* zincblende BeO: sX-LDA computed bandgap energy 8.65 eV; vs experiment: BeO (P63mc): band gap = 10.6 eV